Simulation summary

At the r²SCAN+U (on a learned potential's structures, which DFT didn't relax again where its forces were small, with any size correction from that potential's own relaxations) level, MnLa$_{3}$LiO$_{7}$ (space group No. 11) (remark: here with no correction for the supercell's size) shows an E$_{m}$(V_O) along the lowest-barrier path of 0.77 eV.

According to r²SCAN+U (on a learned potential's structures, which DFT didn't relax again where its forces were small, with any size correction from that potential's own relaxations), W$_{2}$Y$_{5}$O$_{12}$ (space group No. 12) (remark: here with no correction for the supercell's size) has an E$_{m}$(V_O) along the lowest-barrier path of 1.14 eV.

According to r²SCAN (on a learned potential's structures, which DFT didn't relax again where its forces were small, with any size correction from that potential's own relaxations), Ba7Ir6O19 (space group C2/m) (remark: here with no correction for the supercell's size) has an E$_{m}$(V_O) along the lowest-barrier path of 1.84 eV.

According to r²SCAN+U (on a learned potential's structures, which DFT didn't relax again where its forces were small, with any size correction from that potential's own relaxations), GdBCO (Cu$_{3}$GdBa$_{2}$O$_{7}$) (remark: here with no correction for the supercell's size) has an E$_{m}$(V_O) along the lowest-barrier path of 0.65 eV.

At the r²SCAN+U (on a learned potential's structures, which DFT didn't relax again where its forces were small, with any size correction from that potential's own relaxations) level, rhombohedral FeCuO$_{2}$ (remark: here with no correction for the supercell's size) shows an E$_{m}$(V_O) along the lowest-barrier path of 0.70 eV.

According to r²SCAN (on a learned potential's structures, which DFT didn't relax again where its forces were small, with any size correction from that potential's own relaxations), cubic perovskite SrFeO3 (space group Pm-3m) (ion: O, by: vacancy, directions: 1) has an E$_{m}$(V_O) along the lowest-barrier path of 0.81 eV.

At the r²SCAN+U (on a learned potential's structures, which DFT didn't relax again where its forces were small, with any size correction from that potential's own relaxations) level, NiGeB$_{2}$O$_{6}$ (space group No. 148) shows an E$_{m}$(V_O) along the lowest-barrier path of 1.33 eV.

According to r²SCAN (on a learned potential's structures, which DFT didn't relax again where its forces were small, with any size correction from that potential's own relaxations), hexagonal TiZnO$_{3}$ has an E$_{m}$(V_O) along the lowest-barrier path of 0.77 eV.

According to r²SCAN+U (on a learned potential's structures, which DFT didn't relax again where its forces were small, with any size correction from that potential's own relaxations), Ni$_{2}$BiNa$_{3}$O$_{6}$ (space group No. 12) (ion: O, by: vacancy, directions: 1) (remark: here with no correction for the supercell's size) has an E$_{m}$(V_O) along the lowest-barrier path of 1.61 eV.

According to r²SCAN (on a learned potential's structures, which DFT didn't relax again where its forces were small, with any size correction from that potential's own relaxations), TiGeO4 (space group Cmmm) (remark: here with no correction for the supercell's size) has an E$_{m}$(V_O) along the lowest-barrier path of 1.32 eV.

At the r²SCAN (on a learned potential's structures, which DFT didn't relax again where its forces were small, with any size correction from that potential's own relaxations) level, TiCeBa$_{4}$O$_{8}$ (space group No. 65) shows an E$_{m}$(V_O) along the lowest-barrier path of 0.57 eV.

According to r²SCAN (on a learned potential's structures, which DFT didn't relax again where its forces were small, with any size correction from that potential's own relaxations), GdNaO$_{2}$ (space group No. 141) has an E$_{m}$(V_O) along the lowest-barrier path of 0.63 eV.

According to r²SCAN (on a learned potential's structures, which DFT didn't relax again where its forces were small, with any size correction from that potential's own relaxations), M-type TaGdO$_{4}$ (space group No. 15) (remark: here with no correction for the supercell's size) has an E$_{m}$(V_O) along the lowest-barrier path of 0.64 eV.

According to r²SCAN+U (on a learned potential's structures, which DFT didn't relax again where its forces were small, with any size correction from that potential's own relaxations), Cu$_{6}$GdNaO$_{8}$ (space group No. 200) (remark: here with no correction for the supercell's size) has an E$_{m}$(V_O) along the lowest-barrier path of 0.74 eV.

At the r²SCAN (on a learned potential's structures, which DFT didn't relax again where its forces were small, with any size correction from that potential's own relaxations) level, SnGeO$_{4}$ (space group No. 14) (ion: O, by: vacancy, directions: 1) shows an E$_{m}$(V_O) along the lowest-barrier path of 0.71 eV.

At the r²SCAN (on a learned potential's structures, which DFT didn't relax again where its forces were small, with any size correction from that potential's own relaxations) level, Ti2SnO6 (space group P42/mnm) (ion: O, by: vacancy, directions: 1) shows an E$_{m}$(V_O) along the lowest-barrier path of 1.17 eV.

According to r²SCAN+rVV10 (on a learned potential's structures, which DFT didn't relax again where its forces were small, with any size correction from that potential's own relaxations), ZrBa$_{2}$O$_{3}$ (space group No. 71) (ion: O, by: vacancy, directions: 1) has an E$_{m}$(V_O) along the lowest-barrier path of 1.30 eV.

At the r²SCAN (on a learned potential's structures, which DFT didn't relax again where its forces were small, with any size correction from that potential's own relaxations) level, trirutile MgBi$_{2}$O$_{6}$ (ion: O, by: vacancy, directions: 1) shows an E$_{m}$(V_O) along the lowest-barrier path of 0.82 eV.

According to r²SCAN+U (on a learned potential's structures, which DFT didn't relax again where its forces were small, with any size correction from that potential's own relaxations), Sc$_{2}$Cu$_{2}$O$_{5}$ (space group No. 33) (remark: here with no correction for the supercell's size) has an E$_{m}$(V_O) along the lowest-barrier path of 1.74 eV.

At the r²SCAN (on a learned potential's structures, which DFT didn't relax again where its forces were small, with any size correction from that potential's own relaxations) level, scheelite-type ZrGeO$_{4}$ (ion: O, by: vacancy, directions: 1) shows an E$_{m}$(V_O) along the lowest-barrier path of 1.26 eV.

According to r²SCAN (on a learned potential's structures, which DFT didn't relax again where its forces were small, with any size correction from that potential's own relaxations), BiMoO4 (space group Pnna) (ion: O, by: vacancy, directions: 1) has an E$_{m}$(V_O) along the lowest-barrier path of 0.35 eV.

According to r²SCAN (on a learned potential's structures, which DFT didn't relax again where its forces were small, with any size correction from that potential's own relaxations), Mg$_{3}$CuO$_{4}$ (space group No. 140) (ion: O, by: vacancy, directions: 1) has an E$_{m}$(V_O) along the lowest-barrier path of 2.25 eV.

According to r²SCAN+U (on a learned potential's structures, which DFT didn't relax again where its forces were small, with any size correction from that potential's own relaxations), Ruddlesden-Popper Fe$_{3}$Sr$_{4}$O$_{10}$ has an E$_{m}$(V_O) along the lowest-barrier path of 0.93 eV.

According to r²SCAN (on a learned potential's structures, which DFT didn't relax again where its forces were small, with any size correction from that potential's own relaxations), CaB$_{2}$O$_{4}$ (space group No. 14) (ion: O, by: vacancy, directions: 1) has an E$_{m}$(V_O) along the lowest-barrier path of 0.55 eV.

At the r²SCAN+U (on a learned potential's structures, which DFT didn't relax again where its forces were small, with any size correction from that potential's own relaxations) level, GeMoO$_{4}$ (space group No. 109) (remark: here with no correction for the supercell's size) shows an E$_{m}$(V_O) along the lowest-barrier path of 0.69 eV.

According to r²SCAN+U (on a learned potential's structures, which DFT didn't relax again where its forces were small, with any size correction from that potential's own relaxations), inverse trirutile Cr2WO6 (space group P42/mnm) has an E$_{m}$(V_O) along the lowest-barrier path of 1.81 eV.

According to r²SCAN+U (on a learned potential's structures, which DFT didn't relax again where its forces were small, with any size correction from that potential's own relaxations), Mn$_{3}$NiMgO$_{8}$ (space group No. 166) has an E$_{m}$(V_O) along the lowest-barrier path of 2.80 eV.

According to r²SCAN (on a learned potential's structures, which DFT didn't relax again where its forces were small, with any size correction from that potential's own relaxations), NiLa$_{4}$LiO$_{8}$ (space group No. 65) (remark: here with no correction for the supercell's size) has an E$_{m}$(V_O) along the lowest-barrier path of 0.94 eV.

According to r²SCAN+U (on a learned potential's structures, which DFT didn't relax again where its forces were small, with any size correction from that potential's own relaxations), SnNiNa$_{2}$O$_{4}$ (space group No. 10) (ion: O, by: vacancy, directions: 1) has an E$_{m}$(V_O) along the lowest-barrier path of 1.83 eV.

According to r²SCAN (on a learned potential's structures, which DFT didn't relax again where its forces were small, with any size correction from that potential's own relaxations), AlLa$_{4}$LiO$_{8}$ (space group No. 65) has an E$_{m}$(V_O) along the lowest-barrier path of 0.81 eV.